Calculated properties

formula & symmetry & theory & enthalpy of formation [eV per atom] \\
\hline
S22 Sn12 V5 & P$\bar{1}$, triclinic & r²SCAN+rVV10 & -0.7 \\